Calculated properties

Calculations on ScAlN$_{2}$ (Pna2$_{1}$, orthorhombic) with DFT (r2SCAN) yield a unit cell dimension a of 5.757 Å, a unit cell dimension b of 6.757 Å and a c-axis lattice parameter of 4.986 Å.

With PBE+D3, we obtain for a (0001)-oriented surface of ilmenite-type CdSnO$_{3}$ (15.0 Å film) (remark: doubtful: it includes the strain energy of another functional's geometry) a surface energy γ of 0.88 J/m².